single W adatom on Ta(110) with Cu in a quarter of its top layer
functional: r2SCAN+rVV10
remark: the added element's arrangement is assumed
exchange-reaction energy with a surface atom: -1.974 eV

a single Au adatom on Cu(110) under 3% of biaxial tension
functional: r2SCAN+rVV10
exchange-reaction energy with a surface atom: 0.012 eV